Q: What does r2SCAN+rVV10 shifted to the HSE06 gap give for (NH₄)₂Cd₃(SO₄)₃(OH)₂·2H₂O (Cmc2₁)?
A: The direct absorption onset at α = 1 μm⁻¹ is 5.79 eV, the calculated blueshift of the absorption onset from the bandgap is 0.36 eV, the direct absorption onset at α = 10 μm⁻¹ is 7.56 eV, the direct absorption coefficient at 589 nm is 0.00 per μm and the ideal solar cell efficiency for a 0.5 μm thick absorber with direct absorption only is 0.0 %.

Q: What does r2SCAN shifted to the HSE06 gap give for rutile HfO₂?
A: The direct absorption onset at α = 1 μm⁻¹ is 6.25 eV, the calculated blueshift of the absorption onset from the bandgap is 0.61 eV, the direct absorption onset at α = 10 μm⁻¹ is 6.70 eV, the direct absorption coefficient at 589 nm is 0.00 per μm and the ideal solar cell efficiency for a 0.5 μm thick absorber with direct absorption only is 0.0 %.

Q: What does r2SCAN shifted to the HSE06 gap give for Ac₂ClF₅ (Immm)?
A: The direct absorption onset at α = 1 μm⁻¹ is 7.71 eV, the calculated blueshift of the absorption onset from the bandgap is 0.28 eV, the direct absorption onset at α = 10 μm⁻¹ is 8.19 eV, the direct absorption coefficient at 589 nm is 0.00 per μm and the ideal solar cell efficiency for a 0.5 μm thick absorber with direct absorption only is 0.0 %.

Q: What does r2SCAN shifted to the HSE06 gap give for Cu₂GaAlO₂(AsO₄)₂ (P2₁)?
A: The direct absorption onset at α = 1 μm⁻¹ is 4.44 eV, the calculated blueshift of the absorption onset from the bandgap is 0.03 eV, the direct absorption onset at α = 10 μm⁻¹ is 4.55 eV, the direct absorption coefficient at 589 nm is 0.00 per μm and the ideal solar cell efficiency for a 0.5 μm thick absorber with direct absorption only is 0.0 %.

Task: estimate the r2SCAN+rVV10 shifted to the HSE06 gap result for C6H16Cl4MnN2 (P21/m).
Answer: direct absorption onset at α = 1 μm⁻¹ 6.00 eV, calculated blueshift of the absorption onset from the bandgap 0.01 eV, direct absorption onset at α = 10 μm⁻¹ 6.32 eV, direct absorption coefficient at 589 nm 0.00 per μm and ideal solar cell efficiency for a 0.5 μm thick absorber with direct absorption only 0.0 %

Task: estimate the r2SCAN shifted to the HSE06 gap result for Tl₂GeBr₂F₂ (I4/mmm).
Answer: direct absorption onset at α = 1 μm⁻¹ 3.43 eV, calculated blueshift of the absorption onset from the bandgap 0.27 eV, direct absorption onset at α = 10 μm⁻¹ 3.59 eV, direct absorption coefficient at 589 nm 0.00 per μm and ideal solar cell efficiency for a 0.5 μm thick absorber with direct absorption only 1.4 %

Task: estimate the r2SCAN+rVV10 shifted to the HSE06 gap result for C11H13NO3 (P21).
Answer: direct absorption onset at α = 1 μm⁻¹ 3.93 eV, calculated blueshift of the absorption onset from the bandgap 0.03 eV, direct absorption onset at α = 10 μm⁻¹ 3.96 eV, direct absorption coefficient at 589 nm 0.00 per μm and ideal solar cell efficiency for a 0.5 μm thick absorber with direct absorption only 0.1 %

Task: estimate the r2SCAN+rVV10 shifted to the HSE06 gap result for Cs2SiOSe2 (C2/m).
Answer: direct absorption onset at α = 1 μm⁻¹ 4.16 eV, calculated blueshift of the absorption onset from the bandgap 0.28 eV, direct absorption onset at α = 10 μm⁻¹ 4.52 eV, direct absorption coefficient at 589 nm 0.00 per μm and ideal solar cell efficiency for a 0.5 μm thick absorber with direct absorption only 0.0 %

Q: What does r2SCAN+U shifted to the HSE06 gap give for NaSrCeF₆ (P3)?
A: The direct absorption onset at α = 1 μm⁻¹ is 5.56 eV, the calculated blueshift of the absorption onset from the bandgap is 0.72 eV, the direct absorption onset at α = 10 μm⁻¹ is 10.16 eV, the direct absorption coefficient at 589 nm is 0.00 per μm and the ideal solar cell efficiency for a 0.5 μm thick absorber with direct absorption only is 0.0 %.

Task: estimate the r2SCAN shifted to the HSE06 gap result for WO₃ (Pm).
Answer: direct absorption onset at α = 1 μm⁻¹ 4.10 eV, calculated blueshift of the absorption onset from the bandgap 0.06 eV, direct absorption onset at α = 10 μm⁻¹ 4.38 eV, direct absorption coefficient at 589 nm 0.00 per μm and ideal solar cell efficiency for a 0.5 μm thick absorber with direct absorption only 0.0 %

Q: What does r2SCAN shifted to the HSE06 gap give for NaSbP₂S₆ (P2₁)?
A: The direct absorption onset at α = 1 μm⁻¹ is 3.25 eV, the calculated blueshift of the absorption onset from the bandgap is 0.21 eV, the direct absorption onset at α = 10 μm⁻¹ is 3.50 eV, the direct absorption coefficient at 589 nm is 0.00 per μm and the ideal solar cell efficiency for a 0.5 μm thick absorber with direct absorption only is 2.5 %.

Task: estimate the r2SCAN shifted to the HSE06 gap result for CuTa₂O₆ (P1̄).
Answer: direct absorption onset at α = 1 μm⁻¹ 4.16 eV, calculated blueshift of the absorption onset from the bandgap 0.22 eV, direct absorption onset at α = 10 μm⁻¹ 4.21 eV, direct absorption coefficient at 589 nm 0.00 per μm and ideal solar cell efficiency for a 0.5 μm thick absorber with direct absorption only 0.0 %

Q: What does r2SCAN shifted to the HSE06 gap give for AcH₂F₆ (C2/m)?
A: The direct absorption onset at α = 1 μm⁻¹ is 4.23 eV, the calculated blueshift of the absorption onset from the bandgap is 0.19 eV, the direct absorption onset at α = 10 μm⁻¹ is 4.50 eV, the direct absorption coefficient at 589 nm is 0.00 per μm and the ideal solar cell efficiency for a 0.5 μm thick absorber with direct absorption only is 0.0 %.

Task: estimate the r2SCAN shifted to the HSE06 gap with spin–orbit coupling result for C₂H₅BrN₆PbS (P2₁/c).
Answer: direct absorption onset at α = 1 μm⁻¹ 3.74 eV, calculated blueshift of the absorption onset from the bandgap 0.02 eV, direct absorption onset at α = 10 μm⁻¹ 3.85 eV, direct absorption coefficient at 589 nm 0.00 per μm and ideal solar cell efficiency for a 0.5 μm thick absorber with direct absorption only 0.4 %

Task: estimate the r2SCAN+rVV10 shifted to the HSE06 gap result for C₁₆H₁₄N₂S₃ (P1̄).
Answer: direct absorption onset at α = 1 μm⁻¹ 4.32 eV, calculated blueshift of the absorption onset from the bandgap 0.03 eV, direct absorption onset at α = 10 μm⁻¹ 4.44 eV, direct absorption coefficient at 589 nm 0.00 per μm and ideal solar cell efficiency for a 0.5 μm thick absorber with direct absorption only 0.0 %

Task: estimate the r2SCAN shifted to the HSE06 gap result for K₄V₂O₇ (C2/m).
Answer: direct absorption onset at α = 1 μm⁻¹ 5.12 eV, calculated blueshift of the absorption onset from the bandgap 0.05 eV, direct absorption onset at α = 10 μm⁻¹ 5.30 eV, direct absorption coefficient at 589 nm 0.00 per μm and ideal solar cell efficiency for a 0.5 μm thick absorber with direct absorption only 0.0 %

Task: estimate the r2SCAN shifted to the HSE06 gap result for BaGa₂O₄ (P6₃22).
Answer: direct absorption onset at α = 1 μm⁻¹ 4.85 eV, calculated blueshift of the absorption onset from the bandgap 0.04 eV, direct absorption onset at α = 10 μm⁻¹ 5.51 eV, direct absorption coefficient at 589 nm 0.00 per μm and ideal solar cell efficiency for a 0.5 μm thick absorber with direct absorption only 0.0 %

Task: estimate the r2SCAN shifted to the HSE06 gap result for SrGa₂O₄ (P2₁/c).
Answer: direct absorption onset at α = 1 μm⁻¹ 4.97 eV, calculated blueshift of the absorption onset from the bandgap 0.03 eV, direct absorption onset at α = 10 μm⁻¹ 5.53 eV, direct absorption coefficient at 589 nm 0.00 per μm and ideal solar cell efficiency for a 0.5 μm thick absorber with direct absorption only 0.0 %

Task: estimate the r2SCAN+U shifted to the HSE06 gap result for RbCoF₄ (P1̄).
Answer: direct absorption onset at α = 1 μm⁻¹ 4.15 eV, calculated blueshift of the absorption onset from the bandgap 0.01 eV, direct absorption onset at α = 10 μm⁻¹ 4.81 eV, direct absorption coefficient at 589 nm 0.00 per μm and ideal solar cell efficiency for a 0.5 μm thick absorber with direct absorption only 0.0 %

Q: What does r2SCAN shifted to the HSE06 gap give for Rb(HF)(H₂PO₄) (Pna2₁)?
A: The direct absorption onset at α = 1 μm⁻¹ is 8.45 eV, the calculated blueshift of the absorption onset from the bandgap is 0.84 eV, the direct absorption onset at α = 10 μm⁻¹ is 9.48 eV, the direct absorption coefficient at 589 nm is 0.00 per μm and the ideal solar cell efficiency for a 0.5 μm thick absorber with direct absorption only is 0.0 %.

Task: estimate the r2SCAN shifted to the HSE06 gap result for InTa₃(PO₄)₆ (Pc).
Answer: direct absorption onset at α = 1 μm⁻¹ 5.53 eV, calculated blueshift of the absorption onset from the bandgap 0.06 eV, direct absorption onset at α = 10 μm⁻¹ 5.65 eV, direct absorption coefficient at 589 nm 0.00 per μm and ideal solar cell efficiency for a 0.5 μm thick absorber with direct absorption only 0.0 %

Q: What does r2SCAN shifted to the HSE06 gap give for K₂Li₂GeO₄ (P1̄)?
A: The direct absorption onset at α = 1 μm⁻¹ is 5.77 eV, the calculated blueshift of the absorption onset from the bandgap is 0.41 eV, the direct absorption onset at α = 10 μm⁻¹ is 6.35 eV, the direct absorption coefficient at 589 nm is 0.00 per μm and the ideal solar cell efficiency for a 0.5 μm thick absorber with direct absorption only is 0.0 %.

Q: What does r2SCAN shifted to the HSE06 gap give for RbHgRhF6 (P312)?
A: The direct absorption onset at α = 1 μm⁻¹ is 3.66 eV, the calculated blueshift of the absorption onset from the bandgap is 0.12 eV, the direct absorption onset at α = 10 μm⁻¹ is 3.97 eV, the direct absorption coefficient at 589 nm is 0.00 per μm and the ideal solar cell efficiency for a 0.5 μm thick absorber with direct absorption only is 0.6 %.

Task: estimate the r2SCAN+U shifted to the HSE06 gap result for Li₃MnO₄ (Pmn2₁).
Answer: direct absorption onset at α = 1 μm⁻¹ 3.57 eV, calculated blueshift of the absorption onset from the bandgap 0.05 eV, direct absorption onset at α = 10 μm⁻¹ 3.89 eV, direct absorption coefficient at 589 nm 0.00 per μm and ideal solar cell efficiency for a 0.5 μm thick absorber with direct absorption only 1.0 %

Q: What does r2SCAN+rVV10 shifted to the HSE06 gap give for K₄MgBr₆ (R3̄c)?
A: The direct absorption onset at α = 1 μm⁻¹ is 5.46 eV, the calculated blueshift of the absorption onset from the bandgap is 0.07 eV, the direct absorption onset at α = 10 μm⁻¹ is 6.22 eV, the direct absorption coefficient at 589 nm is 0.00 per μm and the ideal solar cell efficiency for a 0.5 μm thick absorber with direct absorption only is 0.0 %.

Q: What does r2SCAN shifted to the HSE06 gap give for KTl₂Sc₃F₁₂ (R3̄m)?
A: The direct absorption onset at α = 1 μm⁻¹ is 7.11 eV, the calculated blueshift of the absorption onset from the bandgap is 0.50 eV, the direct absorption onset at α = 10 μm⁻¹ is 7.21 eV, the direct absorption coefficient at 589 nm is 0.00 per μm and the ideal solar cell efficiency for a 0.5 μm thick absorber with direct absorption only is 0.0 %.

Q: What does r2SCAN+rVV10 shifted to the HSE06 gap give for Sr₂SiSe₄ (Ama2)?
A: The direct absorption onset at α = 1 μm⁻¹ is 3.95 eV, the calculated blueshift of the absorption onset from the bandgap is 0.52 eV, the direct absorption onset at α = 10 μm⁻¹ is 4.11 eV, the direct absorption coefficient at 589 nm is 0.00 per μm and the ideal solar cell efficiency for a 0.5 μm thick absorber with direct absorption only is 0.1 %.

Task: estimate the r2SCAN shifted to the HSE06 gap result for KHfF5 (Immm).
Answer: direct absorption onset at α = 1 μm⁻¹ 9.42 eV, calculated blueshift of the absorption onset from the bandgap 0.39 eV, direct absorption onset at α = 10 μm⁻¹ 9.60 eV, direct absorption coefficient at 589 nm 0.00 per μm and ideal solar cell efficiency for a 0.5 μm thick absorber with direct absorption only 0.0 %

Task: estimate the r2SCAN shifted to the HSE06 gap result for LiGeTaO₅ (C2/c).
Answer: direct absorption onset at α = 1 μm⁻¹ 5.95 eV, calculated blueshift of the absorption onset from the bandgap 0.45 eV, direct absorption onset at α = 10 μm⁻¹ 6.17 eV, direct absorption coefficient at 589 nm 0.00 per μm and ideal solar cell efficiency for a 0.5 μm thick absorber with direct absorption only 0.0 %

Task: estimate the r2SCAN+rVV10 shifted to the HSE06 gap result for TlPaBr6 (C2/m).
Answer: direct absorption onset at α = 1 μm⁻¹ 3.57 eV, calculated blueshift of the absorption onset from the bandgap 0.25 eV, direct absorption onset at α = 10 μm⁻¹ 3.75 eV, direct absorption coefficient at 589 nm 0.00 per μm and ideal solar cell efficiency for a 0.5 μm thick absorber with direct absorption only 1.0 %

Q: What does r2SCAN+U+rVV10 shifted to the HSE06 gap give for TlSrFeCl5 (C2/c)?
A: The direct absorption onset at α = 1 μm⁻¹ is 4.01 eV, the calculated blueshift of the absorption onset from the bandgap is 0.41 eV, the direct absorption onset at α = 10 μm⁻¹ is 5.77 eV, the direct absorption coefficient at 589 nm is 0.00 per μm and the ideal solar cell efficiency for a 0.5 μm thick absorber with direct absorption only is 0.1 %.

Task: estimate the r2SCAN shifted to the HSE06 gap result for Ag₂SiF₆ (C2/m).
Answer: direct absorption onset at α = 1 μm⁻¹ 5.20 eV, calculated blueshift of the absorption onset from the bandgap 0.63 eV, direct absorption onset at α = 10 μm⁻¹ 6.99 eV, direct absorption coefficient at 589 nm 0.00 per μm and ideal solar cell efficiency for a 0.5 μm thick absorber with direct absorption only 0.0 %